First-principles data

We ran r²SCAN on the (0001) surface plane of 3R-silver nickel oxide (outermost layer a half layer of Ag, subsurface O) and found that its mean in-plane tensile surface stress is 1.4 N/m.

We ran r²SCAN on the (100) surface plane of RhCaBN (P4/nmm) (outermost layer RhCaBN, subsurface RhCaBN) and found that its mean in-plane tensile surface stress is 1.6 N/m.

When the (111) surface plane of B2 CdHo (outermost layer a half layer of Cd, subsurface Ho) is calculated with r²SCAN, the mean in-plane tensile surface stress is 1.1 N/m.

We ran r²SCAN+rVV10 on the (101) surface plane of Al2Sr3As4 (C2/c) (outermost layer Al, subsurface As) and found that its mean in-plane tensile surface stress is 0.3 N/m.

When the (101) surface plane of Ag2SrSi2 (I4/mmm) (outermost layer a half layer of Sr, subsurface Ag) is calculated with r²SCAN, the mean in-plane tensile surface stress is 0.5 N/m.

We ran r²SCAN on the (101) surface plane of Sc4BBi2 (I4/mmm) (outermost layer a half layer of Sc, subsurface Bi) and found that its mean in-plane tensile surface stress is 0.4 N/m.

When the (101) surface plane of GaPdAgO4 (Imma) (outermost layer a half layer of Ga, subsurface Ag) is calculated with r²SCAN, the mean in-plane tensile surface stress is 0.1 N/m.

We ran r²SCAN+rVV10 on the (110) surface of NH4Ga(NH3)F4 (C2/m) (ending in H over H and NH2) and found that its mean in-plane tensile surface stress is 0.2 N/m.

We ran r²SCAN+rVV10 on the (110) surface plane of Sn4CaTe5 (I4/mmm) (outermost layer Sn4CaTe5, subsurface Sn4CaTe5) and found that its mean in-plane tensile surface stress is 0.0 N/m.

We ran r²SCAN on the (001) surface of ZrRh4Zn2Ga (P4/mmm) (ending in half a plane of ZnGa over 2 Rh) and found that its mean in-plane tensile surface stress is 2.3 N/m.

We ran r²SCAN+U on the (10-14) surface plane of calcite-type vanadium(III) borate (R-3c) (outermost layer O, subsurface VBO) and found that its mean in-plane tensile surface stress is 1.4 N/m.

We ran r²SCAN+rVV10 on the (10-11) surface plane of Al2La2I (P6_3/mmc) (outermost layer La, subsurface Al) and found that its mean in-plane tensile surface stress is 0.7 N/m.

When the (001) surface plane of RhMgCa4 (C2/c) (outermost layer Ca, subsurface Ca and MgRh) is calculated with r²SCAN, the mean in-plane tensile surface stress is 0.4 N/m.

When the (11-20) surface of YMo6Se8 (R-3) (ending in half a plane of Se over half a plane of Se and Mo) is calculated with r²SCAN, the mean in-plane tensile surface stress is 1.1 N/m.

When the (001) surface plane of C6H15NO8 (P2_1) (outermost layer H (out of CH), subsurface H, N, a half layer of H, a half layer of H, H, C, C (out of CH) and H2O) is calculated with r²SCAN+rVV10, the mean in-plane tensile surface stress is -0.3 N/m.

When the (001) surface plane of Sn3Sc (Cmcm) (outermost layer Sn3Sc, subsurface Sn3Sc) is calculated with r²SCAN, the mean in-plane tensile surface stress is 1.2 N/m.